Calculated properties

HgZnSeTe in No. 156, +1.5% biaxial strain in the (11-20) plane by Stillinger-Weber (force field) -> mean atomic volume 28.6 A^3/atom
MgMnS2 in No. 12, +0.75% shear strain between [001] and [010] by DFT (PBE) -> mean NN distance 2.442 Å, shortest Mn nearest-neighbour distance 2.398 Å, longest Mn–neighbour distance in the first coordination sphere 2.570 Å
MgZnF4 in No. 141, at 2.5 GPa by DFT (PBE) -> volume strain εV -2.088 %
Mo2BC in No. 119, +1% biaxial strain in the (001) plane by DFT (PBEsol) -> lattice parameter a 3.131 Å, c-axis lattice parameter 16.25 Å, volumetric mass density 8.952 g/cm3, mean NN distance 2.080 Å, shortest Mo nearest-neighbour distance 2.284 Å, longest Mo–neighbour distance in the first coordination sphere 2.425 Å [experiment: unstrained Mo2BC (Cmcm): density 8.74 g/cm³ (from unit cell)]
Sn3GeS8, sheet by DFT (PBE) -> EA 5.80 eV
ZrSiS4 in No. 166 by AM05 -> DOS near EF (about ±0.2 eV) 0.485 states/eV per atom
SnSi3C4 in No. 215, at 4 GPa by GFN1-xTB (tight binding) -> mean atomic volume 11.5 A^3/atom
GaAlP2 in No. 156, at 0.5 GPa by DFT (PBEsol) -> lattice parameter a 3.837 Å, c-axis lattice parameter 6.316 Å, volumetric mass density 3.271 g/cm3, mean NN distance 2.353 Å, shortest P nearest-neighbour distance 2.352 Å, longest P–neighbour distance in the first coordination sphere 2.369 Å
Ta6CN2 in No. 162, P-31m order with 67% unlike pairs by DFT (PBE) -> DOS near EF (about ±0.4 eV) 0.326 states/eV per atom, energy relative to the ordered P312 structure 17.64 meV per atom
Pt3PdGe2Si2 in No. 6, +0.8% uniaxial strain along [100] by r2SCAN meta-GGA -> DOS near EF (about ±0.2 eV) 0.237 states/eV per atom, energy difference ΔE with respect to the unstrained lattice 0.462 meV per atom, uniaxial tensile stress (negative in compression) 1.300 GPa
HfSi4C5 in No. 82 by r2SCAN meta-GGA -> total (electronic + ionic) dielectric constant 12.7
KLaSiS4 in No. 11 by DFT (PBEsol) -> calculated Eg^dir 2.529 eV